Computed values

crystal	symmetry	theory	long-time d-shell moment in the paramagnet (maximum over sites) [μ_B]	maximum instantaneous local moment of a d shell [μ_B]
orthorhombic Ga5Ti3	Pmmm, No. 47	PBEsol+DMFT	0.262	1.645